Computed values

Ir_5 on TiN(111):NH, with NH in all sites of the next N layer, most stable structure that is 3D or stands on the surface by r2SCAN+rVV10 (remark: an idealized termination) → shortest Ir-Ir distance in the cluster 2.34 Å, d_min(N_surf) 2.09 Å, Q_Bader of the cluster -0.09 e, total Hirshfeld spin moment of the cluster 4.7 μ_B, adhesion energy from a single-point free-cluster reference at the supported geometry (positive if bound) 4.57 eV
cluster of 3 Ir atoms on a MoS₂ monolayer, lowest-energy flat-lying configuration by r2SCAN+rVV10 → shortest Ir-Ir distance in the cluster 2.68 Å, d_min(S_surf) 2.16 Å, Q_Bader of the cluster 0.26 e, total Hirshfeld spin moment of the cluster 0.6 μ_B, adhesion energy from a single-point free-cluster reference at the supported geometry (positive if bound) 5.75 eV
a 2-atom Ir cluster on Si(100)-(2×1), with one NH2 and one H on each dimer, and every NH2 on the same side of the row, lowest form found, including any reaction with the surface by r2SCAN+rVV10 (remark: an atom lies within the surface; it reacts with the surface, and a lower structure may well be missing) → shortest Ir-Ir distance in the cluster 2.71 Å, d_min(Si_surf) 2.21 Å, total Hirshfeld spin moment of the cluster 0.0 μ_B, adhesion energy from a single-point free-cluster reference at the supported geometry (positive if bound) 9.85 eV
a 6-atom Ir cluster on monolayer 1T-PtSe2, lowest flat-lying form by r2SCAN+rVV10 → shortest Ir-Ir distance in the cluster 2.42 Å, d_min(Se_surf) 2.27 Å, Q_Bader of the cluster -0.19 e, total Hirshfeld spin moment of the cluster 0.5 μ_B, adhesion energy from a single-point free-cluster reference at the supported geometry (positive if bound) 6.95 eV
a 5-atom Ir cluster on bare NiAl(110), lowest flat-lying form by r2SCAN+rVV10 → shortest Ir-Ir distance in the cluster 2.53 Å, d_min(Al_surf) 2.37 Å, Q_Bader of the cluster -4.37 e, total Hirshfeld spin moment of the cluster 2.3 μ_B, adhesion energy from a single-point free-cluster reference at the supported geometry (positive if bound) 15.36 eV
Ir_3 on clean GaN(101̄0), most stable structure that is 3D or stands on the surface by r2SCAN+rVV10 → shortest Ir-Ir distance in the cluster 2.37 Å, d_min(N_surf) 2.05 Å, Q_Bader of the cluster 0.00 e, total Hirshfeld spin moment of the cluster 2.8 μ_B, adhesion energy from a single-point free-cluster reference at the supported geometry (positive if bound) 6.59 eV
2-atom Ir cluster on bare C54-TiSi2(001), most stable isomer identified, with any surface reaction by r2SCAN+rVV10 (remark: may include a change of the surface itself; it reacts with the surface, and a lower structure may well be missing; the thin slab distorts; the surface is metastable, as it has a lower form) → shortest Ir-Ir distance in the cluster 2.73 Å, d_min(Si_surf) 2.35 Å, Q_Bader of the cluster -4.15 e, total Hirshfeld spin moment of the cluster 0.0 μ_B, adhesion energy from a single-point free-cluster reference at the supported geometry (positive if bound) 14.70 eV
a 5-atom Ir cluster on bare α-MoO3(010), lowest heaped or upright form by r2SCAN+rVV10 → shortest Ir-Ir distance in the cluster 2.36 Å, d_min(O_surf) 1.86 Å, Q_Bader of the cluster 1.47 e, total Hirshfeld spin moment of the cluster 1.0 μ_B, adhesion energy from a single-point free-cluster reference at the supported geometry (positive if bound) 7.48 eV